{"compound": "sodium lithium tetraborate", "space_group": "Fdd2, orthorhombic", "method": "HSE06", "theoretical band gap [eV]": 7.87}
{"compound": "KHg(SO4)2", "space_group": "P-3, trigonal", "method": "HSE06", "theoretical band gap [eV]": 0.00}
{"compound": "Pd5GaP", "space_group": "P4/mmm, tetragonal", "method": "r²SCAN", "theoretical band gap [eV]": 0.00}
{"compound": "LiTlDyCl5", "space_group": "C2/c, monoclinic", "method": "r²SCAN+rVV10", "remark": "4f levels left out", "theoretical band gap [eV]": 4.59}
{"compound": "Ba5Tm8Zn4O21", "space_group": "I4/m, tetragonal", "method": "HSE06", "remark": "4f levels left out", "theoretical band gap [eV]": 4.96}
{"compound": "Si(NH2)2F2", "space_group": "C2/m, monoclinic", "method": "HSE06", "theoretical band gap [eV]": 7.50}
{"compound": "CaCuScTe2Se", "space_group": "Cmcm", "method": "HSE06", "theoretical band gap [eV]": 1.04}
{"compound": "FrAsS3", "space_group": "Immm, orthorhombic", "method": "r²SCAN+rVV10", "theoretical band gap [eV]": 1.67}
{"compound": "LiAg2AsS4", "space_group": "I-42m, tetragonal", "method": "r²SCAN", "theoretical band gap [eV]": 1.19}
{"compound": "Hf2NiAu3Al2", "space_group": "P3m1", "method": "r²SCAN", "theoretical band gap [eV]": 0.00}
{"compound": "LiCu5F12", "space_group": "Cmmm, orthorhombic", "method": "HSE06", "theoretical band gap [eV]": 0.00}
{"compound": "PbGe4O9", "space_group": "P321", "method": "HSE06", "theoretical band gap [eV]": 5.11}
{"compound": "Sc6Rh7Al16", "space_group": "Fm-3m, cubic", "method": "r²SCAN", "theoretical band gap [eV]": 0.00}
{"compound": "BaYZn3GaO7", "space_group": "P6_3mc, hexagonal", "method": "GW (G₀W₀@r²SCAN)", "theoretical band gap [eV]": 4.65}
{"compound": "Ac3RhSe2", "space_group": "Immm, orthorhombic", "method": "r²SCAN+rVV10", "theoretical band gap [eV]": 0.00}
{"compound": "Ba2ZnAl2", "space_group": "Immm, orthorhombic", "method": "r²SCAN", "theoretical band gap [eV]": 0.00}
{"compound": "K4Sr(CN2)3", "space_group": "Im-3m, cubic", "method": "HSE06", "theoretical band gap [eV]": 4.75}
{"compound": "plutonium(IV) chloride", "space_group": "Cmmm, orthorhombic", "method": "HSE06", "theoretical band gap [eV]": 2.46}
{"compound": "CsKPtF6", "space_group": "P-31c, trigonal", "method": "HSE06", "theoretical band gap [eV]": 5.15}
{"compound": "BaAlGeF", "space_group": "P4/nmm, tetragonal", "method": "r²SCAN", "theoretical band gap [eV]": 0.00}
{"compound": "YZrAu4", "space_group": "P4/mmm, tetragonal", "method": "r²SCAN", "theoretical band gap [eV]": 0.00}
{"compound": "Ca2MgRhO6", "space_group": "C2/m", "method": "HSE06", "theoretical band gap [eV]": 1.30}
{"compound": "In2VBr6", "space_group": "R3", "method": "HSE06", "theoretical band gap [eV]": 2.65}
{"compound": "HgCoF2", "space_group": "R-3m, rhombohedral", "method": "HSE06", "theoretical band gap [eV]": 0.00}